## N diffusion in bulk fcc Cu
r²SCAN results
remark: this method missed its lab check
activation energy for diffusion (including any defect formation energy): 1.08 eV

## Zn diffusion along the Σ11 (113)[1-10] symmetric tilt grain boundary in fcc Rh
RPBE results
remark: the same calculation in r2SCAN missed its lab check
Arrhenius activation energy for diffusion along [1-10], including any point-defect formation term: 2.14 eV
Arrhenius activation energy for diffusion along [33-2], including any point-defect formation term: 2.91 eV
change in diffusion activation energy from bulk to boundary (direction of lowest activation energy): -1.10 eV
Qgb,min − Q_bulk + E_seg: -1.22 eV

## lattice diffusion of N in Ir
rev-vdW-DF2 results
remark: the same calculation in r2SCAN missed its lab check
activation energy for diffusion (including any defect formation energy): 2.06 eV

## Ti diffusion along the Σ7 (21-30)[0001] symmetric tilt grain boundary in hcp Ru
r²SCAN results
remark: this method missed its lab check; may depend on the cell's width
Arrhenius activation energy for diffusion along [0001], including any point-defect formation term: 2.78 eV
change in diffusion activation energy from bulk to boundary (direction of lowest activation energy): -2.28 eV
Qgb,min − Q_bulk + E_seg: -3.25 eV

## Nb diffusion along the Σ7 (321)[-111] symmetric tilt grain boundary in bcc Mo
RPBE results
remark: the same calculation in r2SCAN missed its lab check
Arrhenius activation energy for diffusion along [-111], including any point-defect formation term: 2.95 eV
Arrhenius activation energy for diffusion along [1-45], including any point-defect formation term: 3.40 eV